Calculated properties

| Crystal | Symmetry | Case | Method | Remark | Result |
|---|---|---|---|---|---|
| PbMgSi2Sb4 | I-4 | - | r²SCAN | doubtful: it relaxed to a cell whose proportions differ from the given one's by over 8% | V/N 31.7 Å3/atom |
| Al-Sn-Cu compound AlSn3Cu2 | Fmm2 | - | optB86b-vdW | - | DOS near E_F (about ±0.4 eV) 0.386 states/eV per atom; ΔH_mix relative to Al2Cu (I4/mcm) and Sn2Cu (I4/mcm) 59.59 meV atom⁻¹ |
| mercury phosphide (HgP2) | C2/m | - | GGA-PBEsol | - | D_calc 7.041 g/cm³; mean nearest-neighbour distance 2.458 Å; lattice parameter a 3.119 Å; b 5.164 Å; interaxial angle β in the conventional cell 100.3 °; mean first-shell distance ⟨R⟩ for the P site 2.179 Å |
| Si7Ge | I-42m | - | GGA-PBEsol | - | Hill-averaged shear modulus G_H 60.63 GPa; polycrystalline Young's modulus (Hill) 148.8 GPa; second-order elastic constant C11 152.1 GPa; second-order elastic constant C12 60.04 GPa; second-order elastic constant C13 60.07 GPa |
| magnesium zinc oxide (Mg3ZnO4) | P4/mmm | under uniaxial strain of -4.5% in the [100] direction | r2SCAN+D4 | - | calculated lowest direct bandgap 4.291 eV |
| Zr-Ti-Mo-Cu compound ZrTiMoCu | F-43m | - | PET-MAD-S 1.6 (machine-learned potential) | without LO-TO splitting | highest optical phonon frequency at Γ 234 1/cm |
| B4N2PAs | P3m1 | - | PET-OMat-S (machine-learned potential) | without LO-TO splitting | highest optical phonon frequency at Γ 995 1/cm |
| Ru-Rh compound RuRh3 | Pmmm | - | HSE | - | calculated band-gap energy 0.00 eV |
| strontium lead tin oxide (SrPbSn2O6) | R3 | under uniaxial strain of -0.8% in the [0001] direction | DD-r2SCANH+SOC | - | calculated band-gap energy 4.34 eV |
| Ta-Nb-Mn-Fe compound Ta4Nb4MnFe | Cmmm | - | r2SCAN+SOC | - | DOS near E_F (about ±0.2 eV) 0.689 states/eV per atom |
| MgHe2TiF6 | Fm-3m | - | DFT-LDA | - | static dielectric constant 6.2 |
| strontium zincate (SrZnO2) | R-3m | +2.4% (0001) biaxial strain | SevenNet-0 (machine-learned potential) | - | elastic strain energy 5.240 meV atom⁻¹; mean biaxial stress (tension positive) 1.730 GPa |